Simulation summary

1. sodium manganese chromium oxide (Na3MnCr3O8) [No. 166]: r2SCAN+U electron density of states mass 2.3 m_e, effective density of conduction states at 300 K 8.6e+19 per cm³, distance to the next conduction band of its spin 0.23 eV, hole mass 5.5 m_e, hole density of states mass 6.4 m_e, effective density of valence states at 300 K 4.1e+20 per cm³
2. Rb2Sb4S7 [No. 2]: r2SCAN+rVV10 electron density of states mass 3.5 m_e, effective density of conduction states at 300 K 1.6e+20 per cm³, distance to the next conduction band 0.08 eV, hole mass 4.8 m_e, hole density of states mass 4.9 m_e, effective density of valence states at 300 K 2.7e+20 per cm³
3. lithium chromium chloride (Li6CrCl8) [No. 139]: r2SCAN+U electron density of states mass 3.1 m_e, effective density of conduction states at 300 K 1.4e+20 per cm³, distance to the next conduction band of its spin 4.02 eV, distance to the conduction bottom of the other spin 2.05 eV, hole mass 4.2 m_e, hole density of states mass 2.4 m_e
4. cesium actinium fluoride (CsAc2F7) [No. 65]: r2SCAN electron density of states mass 0.57 m_e, effective density of conduction states at 300 K 1.1e+19 per cm³, distance to the next conduction band 2.33 eV, hole mass 3.4 m_e, hole density of states mass 12 m_e, effective density of valence states at 300 K 1.1e+21 per cm³
5. SrP6N12H4 [No. 42]: r2SCAN electron density of states mass 0.87 m_e, effective density of conduction states at 300 K 2e+19 per cm³, distance to the next conduction band 0.19 eV, hole mass 4.6 m_e, hole density of states mass 6.7 m_e, effective density of valence states at 300 K 4.3e+20 per cm³
6. sodium nickel rhodium selenide (Na2NiRh2Se6) [No. 12]: r2SCAN electron density of states mass 1.6 m_e, effective density of conduction states at 300 K 4.9e+19 per cm³, distance to the next conduction band 0.30 eV, hole mass 4.1 m_e, hole density of states mass 11 m_e, effective density of valence states at 300 K 8.8e+20 per cm³
7. cesium lithium copper fluoride (Cs2LiCuF6) [No. 164]: r2SCAN electron density of states mass 26 m_e, effective density of conduction states at 300 K 3.3e+21 per cm³, distance to the next conduction band of its spin 0.00 eV, hole mass 35 m_e, hole density of states mass 20 m_e, effective density of valence states at 300 K 2.2e+21 per cm³
8. rubidium thallium tantalum chloride (RbTl2TaCl8) [No. 10]: r2SCAN+rVV10 electron density of states mass 2.8 m_e, effective density of conduction states at 300 K 1.2e+20 per cm³, distance to the next conduction band 0.08 eV, hole mass 1.6 m_e, hole density of states mass 3.0 m_e, effective density of valence states at 300 K 1.3e+20 per cm³
9. cadmium gallium bromide (CdGaBr5) [No. 15]: r2SCAN+rVV10 electron density of states mass 0.33 m_e, effective density of conduction states at 300 K 4.8e+18 per cm³, distance to the next conduction band 1.35 eV, hole mass 3.8 m_e, hole density of states mass 4.6 m_e, effective density of valence states at 300 K 2.5e+20 per cm³
10. KCoZrS3 [Cmcm]: r2SCAN electron density of states mass 3.9 m_e, effective density of conduction states at 300 K 1.9e+20 per cm³, distance to the next conduction band of its spin 0.00 eV, hole mass 0.63 m_e, hole density of states mass 1.8 m_e, effective density of valence states at 300 K 5.8e+19 per cm³
11. CoFe2(PO4)3 [No. 167]: r2SCAN+U electron density of states mass 11 m_e, effective density of conduction states at 300 K 9.3e+20 per cm³, distance to the next conduction band of its spin 0.13 eV, hole mass 4.1 m_e, hole density of states mass 6.3 m_e, effective density of valence states at 300 K 4e+20 per cm³
12. cesium rubidium thallium chloride (Cs2Rb3TlCl6) [No. 12]: r2SCAN+rVV10 electron density of states mass 0.96 m_e, effective density of conduction states at 300 K 2.4e+19 per cm³, distance to the next conduction band 0.46 eV, hole mass 8.0 m_e, hole density of states mass 11 m_e, effective density of valence states at 300 K 8.6e+20 per cm³
13. Rb7O2BrCl2 [No. 44]: r2SCAN+rVV10 electron density of states mass 0.45 m_e, effective density of conduction states at 300 K 7.5e+18 per cm³, distance to the next conduction band 0.81 eV, hole mass 5.1 m_e, hole density of states mass 5.5 m_e, effective density of valence states at 300 K 3.2e+20 per cm³
14. MgFe2(PO4)2 [No. 15]: r2SCAN+U electron density of states mass 3.2 m_e, effective density of conduction states at 300 K 1.4e+20 per cm³, distance to the next conduction band of its spin 0.00 eV, distance to the conduction bottom of the other spin 0.65 eV, hole density of states mass 18 m_e, effective density of valence states at 300 K 1.9e+21 per cm³
15. YbRe2O8 [P-3m1]: r2SCAN+rVV10 electron density of states mass 2.1 m_e, effective density of conduction states at 300 K 7.6e+19 per cm³, distance to the next conduction band 0.00 eV, hole mass 32 m_e, distance to the next valence band 0.00 eV
16. Cu2(HF)2(HF2)F2 [No. 15]: r2SCAN electron density of states mass 17 m_e, effective density of conduction states at 300 K 1.8e+21 per cm³, distance to the next conduction band of its spin 0.00 eV, distance to the conduction bottom of the other spin 1.89 eV, hole mass 28 m_e, hole density of states mass 12 m_e
17. RbLiNpBr6 [P-31c]: r2SCAN+rVV10 electron density of states mass 18 m_e, effective density of conduction states at 300 K 1.9e+21 per cm³, distance to the next conduction band of its spin 0.00 eV, hole density of states mass 20 m_e, effective density of valence states at 300 K 2.2e+21 per cm³, distance to the next valence band of its spin 0.00 eV
18. cesium lead vanadium bromide (CsPb2VBr8) [No. 2]: r2SCAN+U+rVV10 electron density of states mass 9.4 m_e, effective density of conduction states at 300 K 7.2e+20 per cm³, distance to the next conduction band of its spin 1.01 eV, hole mass 4.7 m_e, hole density of states mass 5.0 m_e, effective density of valence states at 300 K 2.8e+20 per cm³
19. (C12H14N2)Cl2 [No. 2]: r2SCAN+rVV10 electron density of states mass 2.3 m_e, effective density of conduction states at 300 K 8.9e+19 per cm³, distance to the next conduction band 0.78 eV, hole mass 7.2 m_e, hole density of states mass 10 m_e, effective density of valence states at 300 K 7.9e+20 per cm³
20. C6H9Cl3O3 [No. 4]: r2SCAN+rVV10 electron density of states mass 9.7 m_e, effective density of conduction states at 300 K 7.5e+20 per cm³, distance to the next conduction band 0.00 eV, hole mass 22 m_e, hole density of states mass 15 m_e, effective density of valence states at 300 K 1.5e+21 per cm³
21. Ag2HPO4 [No. 151]: r2SCAN electron density of states mass 0.55 m_e, effective density of conduction states at 300 K 1e+19 per cm³, distance to the next conduction band 1.77 eV, hole mass 8.0 m_e, hole density of states mass 14 m_e, effective density of valence states at 300 K 1.3e+21 per cm³
22. olivine Cd2GeO4: r2SCAN electron density of states mass 0.26 m_e, effective density of conduction states at 300 K 3.4e+18 per cm³, distance to the next conduction band 1.79 eV, hole mass 2.4 m_e, hole density of states mass 4.4 m_e, effective density of valence states at 300 K 2.3e+20 per cm³
23. Ba4BiPBr2 [P2/m]: r2SCAN+rVV10 electron density of states mass 0.90 m_e, effective density of conduction states at 300 K 2.1e+19 per cm³, distance to the next conduction band 0.00 eV, hole mass 0.95 m_e, hole density of states mass 2.2 m_e, effective density of valence states at 300 K 8.4e+19 per cm³
24. rubidium silver platinum chloride (RbAgPtCl6) [No. 149]: r2SCAN+rVV10 electron density of states mass 9.8 m_e, effective density of conduction states at 300 K 7.7e+20 per cm³, distance to the next conduction band 0.04 eV, hole mass 23 m_e, hole density of states mass 19 m_e, effective density of valence states at 300 K 2e+21 per cm³
25. calcium gallium fluoride (CaGaF5) [No. 15]: r2SCAN electron density of states mass 0.60 m_e, effective density of conduction states at 300 K 1.2e+19 per cm³, distance to the next conduction band 2.72 eV, hole mass 8.4 m_e, hole density of states mass 7.9 m_e, effective density of valence states at 300 K 5.6e+20 per cm³
26. AgAlSiO4 [No. 161]: r2SCAN electron density of states mass 0.63 m_e, effective density of conduction states at 300 K 1.3e+19 per cm³, distance to the next conduction band 1.29 eV, hole mass 8.3 m_e, hole density of states mass 11 m_e, effective density of valence states at 300 K 8.6e+20 per cm³
27. C15H11Cl2N3O2S [P-1]: r2SCAN+rVV10 electron density of states mass 8.7 m_e, effective density of conduction states at 300 K 6.4e+20 per cm³, distance to the next conduction band 0.01 eV, hole mass 15 m_e, hole density of states mass 8.2 m_e, effective density of valence states at 300 K 5.9e+20 per cm³
28. elpasolite Cs2KLuF6: r2SCAN electron density of states mass 0.47 m_e, effective density of conduction states at 300 K 8.1e+18 per cm³, distance to the next conduction band 1.13 eV, distance to the next valence band 0.00 eV
29. lithium thallium magnesium fluoride (Li3TlMg4F12) [No. 204]: r2SCAN electron density of states mass 4.3 m_e, effective density of conduction states at 300 K 2.3e+20 per cm³, distance to the next conduction band 0.69 eV, hole mass 3.5 m_e, hole density of states mass 4.9 m_e, effective density of valence states at 300 K 2.7e+20 per cm³
30. strontium zinc neptunium oxide (Sr2ZnNpO6) [No. 12]: r2SCAN electron density of states mass 14 m_e, effective density of conduction states at 300 K 1.4e+21 per cm³, distance to the next conduction band of its spin 0.00 eV, hole density of states mass 38 m_e, effective density of valence states at 300 K 5.9e+21 per cm³, distance to the next valence band of its spin 0.18 eV
31. samarium indium sulfide (Sm3InS6) [No. 58]: r2SCAN electron density of states mass 0.65 m_e, effective density of conduction states at 300 K 1.3e+19 per cm³, distance to the next conduction band 0.00 eV, hole mass 1.6 m_e, hole density of states mass 3.2 m_e, effective density of valence states at 300 K 1.4e+20 per cm³
32. FeP2TeO8 [P-1]: r2SCAN+U electron density of states mass 3.3 m_e, effective density of conduction states at 300 K 1.5e+20 per cm³, distance to the next conduction band of its spin 0.03 eV, hole density of states mass 29 m_e, effective density of valence states at 300 K 3.9e+21 per cm³, distance to the next valence band of its spin 0.01 eV